## NaAu3MnTe4 (P-43m), on the lattice of NaAu3TiTe4
PBEsol+DMFT results
largest screened d-shell local moment in the paramagnetic phase: 3.851 Bohr magnetons
maximum equal-time d-shell moment: 3.962 Bohr magnetons

## MnFeGe (P63/mmc)
PBEsol+DMFT results
largest screened d-shell local moment in the paramagnetic phase: 2.618 Bohr magnetons
maximum equal-time d-shell moment: 2.996 Bohr magnetons

## CuMgO2 (Cmme, #67)
PBEsol+DMFT results
largest screened d-shell local moment in the paramagnetic phase: 0.877 Bohr magnetons
maximum equal-time d-shell moment: 0.942 Bohr magnetons

## Hf3MnPd12 (P4/mmm, #123)
PBEsol+DMFT results
largest screened d-shell local moment in the paramagnetic phase: 4.176 Bohr magnetons
maximum equal-time d-shell moment: 4.244 Bohr magnetons

## PtRuY (Imma, #74)
PBEsol+DMFT results
largest screened d-shell local moment in the paramagnetic phase: 0.129 Bohr magnetons
maximum equal-time d-shell moment: 1.546 Bohr magnetons
QP mass enhancement: 1.125

## CuTi2Sb3 (P-4m2), +3.6% shear strain between [100] and [001]
PBEsol+DMFT results
largest screened d-shell local moment in the paramagnetic phase: 0.244 Bohr magnetons
maximum equal-time d-shell moment: 1.666 Bohr magnetons
QP mass enhancement: 1.208

## MnAu4In3 (I4/mmm)
PBEsol+DMFT results
largest screened d-shell local moment in the paramagnetic phase: 3.778 Bohr magnetons
maximum equal-time d-shell moment: 3.865 Bohr magnetons

## CrHfIr6 (P4/mmm, #123), on the lattice of HfCrPt6
PBEsol+DMFT results
largest screened d-shell local moment in the paramagnetic phase: 0.770 Bohr magnetons
maximum equal-time d-shell moment: 2.235 Bohr magnetons
QP mass enhancement: 1.268

## NiAs-type niobium monosulfide, at 5 GPa
PBEsol+DMFT results
largest screened d-shell local moment in the paramagnetic phase: 0.125 Bohr magnetons
maximum equal-time d-shell moment: 1.689 Bohr magnetons
QP mass enhancement: 1.117

## cobalt phosphosulfide (CoPS) (P213, #198)
PBEsol+DMFT results
largest screened d-shell local moment in the paramagnetic phase: 0.038 Bohr magnetons
maximum equal-time d-shell moment: 1.312 Bohr magnetons

## Cu2MnPt (P4/mmm, #123), at 2.5 GPa
PBEsol+DMFT results
largest screened d-shell local moment in the paramagnetic phase: 3.805 Bohr magnetons
maximum equal-time d-shell moment: 3.909 Bohr magnetons

## NiPt3 (P4/mmm, #123), +1.6% uniaxial strain along [001]
PBEsol+DMFT results
largest screened d-shell local moment in the paramagnetic phase: 0.355 Bohr magnetons
maximum equal-time d-shell moment: 1.067 Bohr magnetons
QP mass enhancement: 1.325

## Al12Mn (Im-3, #204)
PBEsol+DMFT results
largest screened d-shell local moment in the paramagnetic phase: 0.216 Bohr magnetons
maximum equal-time d-shell moment: 1.948 Bohr magnetons
QP mass enhancement: 1.087

## CoIr7 (I4/mmm, #139)
PBEsol+DMFT results
largest screened d-shell local moment in the paramagnetic phase: 0.660 Bohr magnetons
maximum equal-time d-shell moment: 1.548 Bohr magnetons
QP mass enhancement: 1.233

## CCoLa2Mg (P4/mmm, #123), at 8 GPa
PBEsol+DMFT results
largest screened d-shell local moment in the paramagnetic phase: 0.168 Bohr magnetons
maximum equal-time d-shell moment: 1.501 Bohr magnetons
QP mass enhancement: 1.157

## Co2LaNSi (Cmcm, #63)
PBEsol+DMFT results
largest screened d-shell local moment in the paramagnetic phase: 0.316 Bohr magnetons
maximum equal-time d-shell moment: 1.471 Bohr magnetons
QP mass enhancement: 1.499